Calculated properties

Q: What does r2SCAN-L give for a neutral Al vacancy defect (VAl) (site 3 of 3) in orthorhombic TiRh<sub>6</sub>Al<sub>5</sub> (Cmmm, orthorhombic) (36-atom host supercell)?
A: The near-Fermi-level density of states (DOS, window half-width ≈ 0.4 eV) is 0.325 states/eV per atom.

Task: estimate the rMS-RPBEl result for A15 Nb3Pt (Pm-3n).
Answer: near-Fermi-level density of states (DOS, window half-width ≈ 0.4 eV) 1.086 states/eV per atom

Task: estimate the HSE06 result for orthorhombic Ge<sub>3</sub>Si (Pmmn, orthorhombic).
Answer: calculated widest band gap in the vicinity of the Fermi level 0.915 eV and calculated HOMO-LUMO gap 0.915 eV

Task: estimate the PBEsol+DMFT result for a neutral La vacancy defect (VLa) in tetragonal La<sub>2</sub>MnPt<sub>3</sub>As<sub>4</sub> (P-4m2, tetragonal) (30-atom host supercell) (remark: not the ground state).
Answer: maximum dynamically screened moment of a d shell in the paramagnetic state 3.550 Bohr magnetons and largest instantaneous d-electron local moment 3.693 Bohr magnetons

Q: What does rVV10 give for P substituting for As (3-fold site) in Te3As4 (R-3m) (1 in 16) (remark: doubtful)?
A: The near-Fermi-level density of states (DOS, window half-width ≈ 0.4 eV) is 0.206 states/eV per atom.

Task: estimate the r2SCAN result for the (100) surface of SrCa5Zn6 (Cmmm) (7.8 Å film).
Answer: mean NN distance 3.102 Å, height difference between the highest and lowest nuclei in the film 5.790 Å and shortest nearest-neighbor distance 2.981 Å

Q: What does PBEsol+D3 give for neutral interstitial Ba (Ba<sub>i</sub>) in monoclinic BaSrGeO<sub>4</sub> (P2<sub>1</sub>/m, monoclinic) (28-atom host supercell)?
A: The calculated widest band gap in the vicinity of the Fermi level is 2.580 eV and the calculated HOMO-LUMO gap is 2.580 eV.

Q: What does PET-MAD-S 1.6 (machine-learned potential) give for Y replacing La (YLa) (12-fold site) in tetragonal La<sub>5</sub>Ag<sub>2</sub>Sn (I4/mcm, tetragonal) (1 out of 20)?
A: The ΔE<sub>sub</sub> is 0.10 eV.

Task: estimate the HSE06 result for the (11-20) surface of MgCd3SeTe3 (P3m1) (6.8 Å film).
Answer: EA 3.43 eV

Q: What does PBEsol give for cubic GdAu<sub>2</sub>In(110) surface (Fm-3m, cubic) (9.8 Å thick)?
A: The near-Fermi-level density of states (DOS, window half-width ≈ 0.2 eV) is 0.746 states/eV per atom, the electron spin polarization in an energy window around E<sub>F</sub> is -25.73 % and the largest local magnetic moment (spin contribution) is 6.962 Bohr magnetons.

Q: What does r2SCAN give for monoclinic FeCr<sub>2</sub>Se<sub>4</sub> (C2/m, monoclinic)?
A: The volume is 19.8 Å3/atom.

Task: estimate the PET-OMat-S (machine-learned potential) result for the (0001) surface of Hf6In2N (P-3m1) (10.2 Å film).
Answer: surface energy γ 1.51 J/m2